First-principles data

[HSE06 hybrid DFT] commensurately grown Si0.5Ge0.5 on the (001) surface of silicon, Ge atom (bonded to 3 Si at 2.40 to 2.66 Å and 1 Ge at 2.45 Å; 2.1 Å from the defect's centre; 6.6 Å into the Si0.5Ge0.5 from the interface) at a Ge vacancy (charge -2; 7.8 Å into the Si0.5Ge0.5 from the interface) in a stack (remark: one small model of the interface): ground-state IAO charge of Ge = -0.15 e
[HSE06 (relaxed in HSE06)] interstitial O2 in amorphous Ga-Zn-O (Ga:Zn = 1:1), void-adjacent site average (remark: a learned potential made the glass; not checked against measurements, and a related check on crystals missed): (0/2−) thermodynamic transition level below the conduction band edge = 0.97 eV, (0/−) thermodynamic transition level below the conduction band edge = 1.00 eV, (−/2−) thermodynamic transition level below the conduction band edge = 0.93 eV
[RPBE//rev-vdW-DF2] cleavage of Si3H8* into SiH3SiH2SiH2* and H* on the (100) face of Co/Si-terminated CoSi predosed with 3.2 Me-amd per square nanometre, 1.56 nm² cell, Me-amd: N,N'-dimethylacetamidinate (remark: the layer has a lower arrangement that the search missed): saddle-point energy with respect to the gaseous reactant = 1.53 eV
[r2SCAN meta-GGA] polar orthorhombic (Pca21) HfO2 with Lu on 6.25% of the cation sites and compensating vacancies on 1.56% of the O sites, (001) film at +2% biaxial strain, one quasi-random Hf30Lu2O63 cell (remark: not checked against measurements): mean static dielectric constant at fixed strain = 24.1, clamped out-of-plane dielectric constant of the film (static) = 24.8, average high-frequency dielectric constant ε∞ = 4.63, static dielectric constant along the long a axis at fixed strain = 20.2, constant-strain static dielectric constant, b-axis component = 27.2, static dielectric constant along the polar c axis at fixed strain = 24.8
[binary-encounter-Bethe (BEB) theory on G0W0 levels//ωB97X-D3(BJ)] gaseous Mg(OH)(Me-amd), name: (N,N'-dimethylacetamidinato)(hydroxo)magnesium (remark: not checked against measurements): ⟨σ_ion v⟩ for Maxwellian electrons at kT_e = 2 eV = 6.9e-16 m³/s, ⟨σ_ion v⟩ for Maxwellian electrons at kT_e = 3 eV = 4.8e-15 m³/s, ⟨σ_ion v⟩ for Maxwellian electrons at kT_e = 5 eV = 2.9e-14 m³/s, ⟨σ_ion v⟩ for Maxwellian electrons at kT_e = 10 eV = 1.4e-13 m³/s
[r2SCAN meta-GGA] bulk BAs (F-43m) in which 1.56% of the arsenic sites are occupied by oxygen (impurity density 5.7×10²⁰ cm⁻³), ordered neutral dopants, lattice constants fixed at pristine r2SCAN values, dopant site symmetry mm2, SOC neglected (remark: not checked against measurements; another form is close in energy, and other methods may prefer it): host-core-aligned shift of the valence band maximum (VBM) with doping = -0.037 eV, Bloch spectral weight of the VB edge = 83 %, proportion of the VBM wavefunction residing on O = 1.4 %, energy of the minority-spin valence band edge relative to the majority-spin edge = -0.011 eV
[RPBE] lone V ad-atom on W(100) (remark: the same calculation in r2SCAN+rVV10 missed its lab check on barriers): Ea for hopping along the fast-diffusion direction = 1.311 eV, surface migration energy by the hopping mechanism, second easiest direction = 1.762 eV, surface exchange barrier = 2.096 eV
[r2SCAN with HSE06 band edges + a polaron self-interaction correction] MgZn7Se8 (F-43m), zinc-site silver, chemically ordered alloy, 4b site, 4 Se neighbors, mean bond length 2.47 Å (remark: less sure for a partly filled d or f shell; may be too deep; the host's gap may be too narrow; this method missed its lab check): (0/−) thermodynamic transition level above the valence band edge = 0.81 eV, (0/−) thermodynamic transition level below the conduction band edge = 1.68 eV
[rev-vdW-DF2] BF adsorbed on Rh(100): q_ads (Bader) = 0.06 e, work function change upon adsorption at one adsorbate per 1.16 nm² = 0.23 eV, highest harmonic wavenumber of the adsorbate = 1167 1/cm
[HSE06//r2SCAN+rVV10] initially bare Si(111), with adatoms and rest atoms (2×2), after adsorbing 7.8 Br per nm², reaction HBr(g) → Br(surface) + 1/2 H2(g), 1.53 nm² cell (remark: r2SCAN+rVV10 missed its lab check on metals; a rebuilt layer, which a real surface needn't reach): mean energy of reaction for building up this coverage from zero = -1.58 eV
[ωB97X-D3(BJ)] initial complex of ScH2Br with AlH3 on the gas-phase ligand-exchange pathway to ScH3 + AlH2Br, in the singlet electronic state: Al–Br distance (bond formed in the reaction) = 4.62 Å, MBO of the Al–Br bond that forms in the reaction = 0.00
[r2SCAN+rVV10] non-polar orthorhombic (Pbcn) ZrO2 with Sc on 12.5% of the cation sites and W on 6.25% of the cation sites, stress-free, one quasi-random Zr26Sc4W2O64 cell: average volume per cation = 36.32 Å³
[HSE06 ΔSCF on r2SCAN geometries] am-Ga2O3, Ga atom (with a share of the trapped electrons; neighbours O at 1.89, 1.95 and 2.00 Å; nearest metal Ga at 2.48 Å; 1.83 Å from the defect) at an O vacancy holding one H (charge -1; as H on metal; the missing O was bonded to 3 Ga; nearest metals Ga at 1.5 Å, Ga at 1.8 Å, Ga at 2.2 Å, Ga at 3.3 Å and Ga at 3.4 Å) (remark: not checked against measurements; a learned potential made the glass; metals trap two of the electrons; without the cell's charged background, about 0.2 eV higher per unit of positive charge): gallium 2p core-level binding energy minus its mean value in the film without defects = -0.74 eV
[r2SCAN meta-GGA] IrSi (Pnma), palladium hopping between interstitial positions, c > a > b: Bader charge on Pd at the saddle point = -0.64 e, transition-state palladium magnetic moment = 0 μB, transition-state relaxation volume = 17.3 Å³, minimum Pd-Si distance at the transition state = 2.22 Å, minimum Pd-Ir distance at the transition state = 2.57 Å
[HSE06+D3(BJ)//r2SCAN+rVV10] a single F adatom on monolayer 1T-ZrS2 (remark: not checked against measurements; the program warned about an electronic state; may depend on the cell and k-mesh): adsorption energy relative to the free atom (negative = bound) = -2.019 eV
[HSE06 hybrid DFT] H interstitial in amorphous In-Sn-Zn-O (In:Sn:Zn = 4:1:1), averaged over sites (remark: a learned potential made the glass; not checked against measurements; only 5 of 18 sites gave a value; in r2SCAN it would probably ionise first at some sites; a larger cell would probably lower r2SCAN's barrier at most sites): smallest single-jump barrier for metal-bonded H to form a hydroxyl group, charge state -1 = 0.84 eV
[RPBE//rev-vdW-DF2] O2* → 2 O* on Cl-precovered Ru(0001) (5.9 Cl/nm²), A = 1.02 nm² (remark: not checked against measurements): reaction energy with each species adsorbed separately = -3.21 eV
[RPBE//r2SCAN+rVV10] AlN (0001) slab carrying 0.75 F per top Al, reaction Al* + F* + Zn(C2H5)2(g) → Al(C2H5)* + ZnF(C2H5)(g) at a top Al atom (originally bonded to 3 N and 3 F), cell area 1.33 nm² (remark: not checked against measurements; the polar slab has an unscreened field): reaction energy for uptake of the ligand = 0.92 eV
[r2SCAN+rVV10] short-circuited metal-insulator-metal stack (metal: W(110), insulator: wurtzite Al0.67Sc0.33N(0001)), 8 cation planes thick, ordered alloy with zigzag chains of the rarer cation, bcc W strained to fit the film, abrupt single-domain model, with 2/3 N added for each outermost cation at its top interface, polarized away from the top interface (remark: not checked against measurements; an electrode reconstructed): mid-film out-of-plane polarization as a fraction of the bulk value = 98 %
[r2SCAN meta-GGA] amorphous In-Ga-Zn oxide (In:Ga:Zn = 3:2:1), In atom (bonded to 5 O; to 6 O without the defect; 3.60 Å from the defect) at interstitial H (charge -1; as a hydroxyl; nearest metals Ga at 2.4 Å, Ga at 2.5 Å, In at 2.6 Å, In at 2.9 Å and Ga at 3.3 Å) (remark: not checked against measurements; a learned potential made the glass; metals trap two of the electrons, and in HSE06 such forms are almost never as stable as charge +1; without the cell's charged background, about 0.2 eV higher per unit of positive charge; with the core hole its sign may differ): initial-state indium 1s core-electron binding energy minus its mean value in the film without defects = 0.18 eV, initial-state ΔBE(In 1s) vs. the same atom without the defect = 0.05 eV
[r2SCAN on HSE06 geometries] baddeleyite-type HfO2, complex formed by hafnium-site tungsten and hafnium-site lanthanum, spin-1/2 center with charge +2 and roughly C1 symmetry: summed spin population Σρ(Hf) = -0.03 electrons, summed spin population Σρ(La) = 0.02 electrons, summed spin population Σρ(O) = 1.01 electrons, summed spin population Σρ(W) = 0.00 electrons
[ωB97M-V//ωB97X-D3(BJ)] gaseous MoCl4(NMe2), name: tetrachloro(dimethylamido)molybdenum (remark: the ion is at best metastable): ΔE_relax (cation, neutral geometry → cation geometry) = -0.28 eV
[harmonic transition-state theory on RPBE//rev-vdW-DF2] the reaction SiClN(C(CH3)(NCH(CH3)2))(CH(CH3)2)* → SiN(C(CH3)(NCH(CH3)2))(CH(CH3)2)* + Cl* on Ni/Si-terminated NiSi(010) (axes b < a < c) (remark: may include a sideways shift of the top layer, which this method favours): log10 of the forward rate constant in s⁻¹ at 200 °C = 5.9, log10 of the forward rate constant in s⁻¹ at 300 °C = 7.1, log10 of the forward rate constant in s⁻¹ at 400 °C = 7.9
[DD-PBE0 on HSE06 geometries] MgO, magnesium-site zinc, charge +1, spin 1/2, about D2h symmetry, nucleus: O with 1 Zn at 2.07 Å and 5 Mg at 2.11 to 2.16 Å, 2.9 Å from the atom with the most spin, mean of 2 alike: ¹⁷O hyperfine coupling (Axx + Ayy + Azz)/3 = -16.6 MHz, ¹⁷O anisotropic hfi parameter (A∥ − a)/2 = -23.3 MHz, e²qQ/h for ¹⁷O = -4.33 MHz, atomic spin population (Voronoi partitioning) = 0.138 electrons
[HSE06 + transition-state theory with a kT/h prefactor] V_O centre in the near-interface region of the Al2O3/4H-SiC(0001) system, 2.9 Å into the amorphous Al2O3 from interface 1, the Si face, (0001), of 4H-SiC against Al2O3, total charge +1, reaction: H in the O vacancy → the vacancy + H on a nearby anion (remark: one path at one site in one model; not checked against measurements): log₁₀ of the forward reaction rate (s⁻¹) including zero-point energy at 125 °C = -14.3, log₁₀ of the forward reaction rate (s⁻¹) including zero-point energy at 400 °C = -2.9, log10(k_reverse [s⁻¹]) at 125 °C, incl. ZPE = -0.1, log10(k_reverse [s⁻¹]) at 400 °C, incl. ZPE = 5.4
[PBEsol ΔSCF on r2SCAN+rVV10 geometries] bare (-111) surface of monoclinic ZrO2, C atom (bonded to 2 H and 2 C; one of 2 alike) of intact adsorbed BuSH, adsorbate coverage of 0.75 per nm² (remark: not checked against measurements; at best metastable, as a reacted form is lower): core-level C 1s binding-energy shift (relative to C bonded to 2 H and 2 C in gaseous BuSH, the lower in binding energy of 2 such) = -0.84 eV
[r2SCAN+rVV10] LiF(100) surface, ligand transfer F* + SiCl(CH3)3 → Cl* + SiF(CH3)3, which hands Cl to a top Li atom (originally bonded to 5 F), cell area 1.18 nm²: q_Bader(Li, reacting atom) at the TS = 0.91 e, q_Bader(F, reacting atom) at the TS = -0.92 e, q_Bader(Si, reacting atom) at the TS = 2.95 e, q_Bader(Cl, reacting atom) at the TS = -0.80 e
[LAK on r2SCAN geometries] amorphous InGaZnO4 of low density (5.53 g/cm³), In atom (bonded to 5 O; to 4 O without the defect; 2.72 Å from the defect) at an O vacancy with one H 2.5 Å away (charge -1; as H on metal; the missing O was bonded to 4 In; the metals nearest to the vacant site are In at 1.9 Å, In at 2.0 Å, In at 2.5 Å, In at 2.7 Å and Ga at 3.6 Å) (remark: such values missed their lab check, which had only other elements; a learned potential made the glass; metals trap two of the electrons, and in HSE06 such forms are almost never as stable as charge +1; includes a lasting rearrangement of the glass; the sign means little, as η is near 1): QCC C_Q for In-115 = 171 MHz
[DFT-LDA] germanium-doped Hf0.75Zr0.25O2 in the polar Pca2_1 phase, Ge on 6.25% of cation sites, σ = 0, Hf23Zr7Ge2O64 SQS (one configuration), monodomain, direction 1 = longest axis, direction 3 = +P defined from the fluorite structure (remark: not checked against measurements): piezoelectric coefficient e33 = -1.70 C/m², piezoelectric coefficient e31 = -1.97 C/m², piezoelectric coefficient e32 = -1.67 C/m², piezoelectric coefficient e15 = -0.34 C/m², piezoelectric coefficient e24 = 0.86 C/m²
[HSE06 hybrid DFT] O interstitial near the interface of SiO2 on both c-plane faces of 4H-SiC (model no. 3), 2.8 Å into a-SiO2 from interface 1 (Si-face 4H-SiC(0001)/SiO2), coordinated by 2 Si in charge state 0, by 2 Si in charge state -2 (remark: one site in one model): net spin magnetic moment in charge state -1 = 1 μB, closest-neighbor bond length of the O atom, to Si, charge state -1 = 1.584 Å, IAO charge on the oxygen atom (q = -1) = -0.90 e, highest Hirshfeld atomic spin density, on O, q = -1 = 0.87 μB
[PBEsol ΔSCF on HSE06 geometries] SiO2 on GaN(1-100), Ga atom (bonded to 3 N at 1.96 to 1.97 Å and 1 Ga at 2.85 Å; 1.9 Å from the defect's centre; 3.7 Å into the GaN from the interface) at an N vacancy (charge 0; spin moment 1 μB; 4.4 Å into the GaN from the interface) in a stack (remark: atoms' shifts narrowly missed their lab check; one small model of the interface; the mean of any spin-split line): Ga 2p BE shift (reference: mean line position inside defect-free GaN) = -0.23 eV
[binary-encounter-Bethe (BEB) theory on G0W0 levels//ωB97X-D3(BJ)] gaseous IrO2F, name: fluorodioxoiridium (remark: not checked against measurements): ⟨σ_ion v⟩ for Maxwellian electrons at kT_e = 2 eV = 9.1e-17 m³/s, ⟨σ_ion v⟩ for Maxwellian electrons at kT_e = 3 eV = 9.6e-16 m³/s, ⟨σ_ion v⟩ for Maxwellian electrons at kT_e = 5 eV = 7.9e-15 m³/s, ⟨σ_ion v⟩ for Maxwellian electrons at kT_e = 10 eV = 4.9e-14 m³/s